GaAl₂As₂Bi [#156] by r2SCAN+D4 → density of states N(E) averaged over approximately EF ± 0.2 eV 0.032 states/eV per atom
GeSb₂Se₄ [#166] by DFT (r2SCAN) (remark: doubtful) → density of states N(E) averaged over approximately EF ± 0.2 eV 0.280 states/eV per atom
HfSi₅N₈ [#6] by MACE-MPA-0 (machine-learned potential) → mean atomic volume 12 A^3/atom
Hf₂GeSiO₈ [#82], -3% biaxial strain in the (110) plane by MACE-MPA-0 (machine-learned potential) → mean atomic volume 10 A^3/atom
ordered Ge₀.₅Si₂.₅N₄ [#6] by HSE06@PBE → calculated direct gap Eg,dir 5.787 eV
CeFeCoGe2 [I-4m2], +1% biaxial strain in the (001) plane by PET-OMat-S (machine-learned potential) → strain energy 2.180 meV per atom, average in-plane normal stress (+ tensile, − compressive) 2.081 GPa
Pb₂ZrSnO₆ [#99] by SCAN → calculated direct gap Eg,dir 2.843 eV
Ca₂AuAlO₄ [#123] by DFT-LDA → density of states N(E) averaged over approximately EF ± 0.2 eV 0.194 states/eV per atom
ordered W₀.₆Mo₀.₄N [#8], +0.5% biaxial strain in the (100) plane by DFT (PBEsol) → mean atomic volume 10 A^3/atom
tungsten(VI) sulfide [#221], at 4 GPa by GFN1-xTB (tight binding) → mean atomic volume 25 A^3/atom
Cr2SbBi [P-6m2] by DFT (PBE) → ρ_calc 8.269 g/cm3, average nearest-neighbor distance 2.788 angstrom, lattice constant a 4.090 angstrom, unit-cell edge length c 6.025 angstrom, mean distance d_avg of the 8 nearest atoms from the Cr site 2.854 angstrom
BaGaGeH [P3m1], on the lattice of SrGaGeH by DFT (PBEsol) → compression modulus 73 GPa
NbW₃TiN₅ [#156] by DFT (PBE) → mean atomic volume 10 A^3/atom
HfSSe [#156], +3% biaxial strain in the (0001) plane, other dimensions held by PBE+D3(BJ) → strain energy 17.46 meV per atom, average in-plane normal stress (+ tensile, − compressive) 4.203 GPa
spinel MgGa2O4 [Fd-3m] by DFT (PBE) → mean atomic volume 11 A^3/atom
FeGa4 [Im-3m] by DFT (PBE) (remark: doubtful) → E_form -0.1 eV/atom
GeSn₂ [#164], at 4.5 GPa by DFT (PBE) → lattice constant a 4.362 angstrom, unit-cell edge length c 10.72 angstrom, ρ_calc 5.827 g/cm3, average nearest-neighbor distance 2.623 angstrom, minimum first-shell coordination distance d_min of Ge 2.610 angstrom, distance from Ge to its farthest first-shell neighbor 2.648 angstrom
Zn₂Ga₃AlO₈ [#166], +1.5% biaxial strain in the (0001) plane by DFT (PBEsol) → mean atomic volume 10 A^3/atom
indium monoarsenide, -0.8% biaxial strain in the (001) plane by r2SCAN+D3(BJ) → strain energy 0.908 meV per atom, average in-plane normal stress (+ tensile, − compressive) -0.651 GPa
1H-CaAlSi, +0.5% biaxial strain in the (0001) plane by DFT (PBE) → mean atomic volume 22 A^3/atom
CaMg₂Pb [#123] by PET-MAD-S 1.6 (machine-learned potential) → lowest zone-center optical phonon frequency (negative if imaginary) 65.29 cm^-1
HfSnO₄ [#65], -1.5% uniaxial strain along [010] by DFT-LDA → lowest zone-center optical phonon frequency (negative if imaginary) 78.87 cm^-1
Al₂ScLuO₆ [#156] by HSEsol → calculated direct gap Eg,dir 4.419 eV
Mg3H4O5 [P-3m1], +2% uniaxial strain along [1-100] by r2SCAN+D3(BJ) → lattice constant a 3.104 angstrom, unit-cell edge length c 11.80 angstrom, ρ_calc 2.680 g/cm3, average nearest-neighbor distance 1.333 angstrom, minimum first-shell coordination distance d_min of Mg 2.058 angstrom, distance from Mg to its farthest first-shell neighbor 2.182 angstrom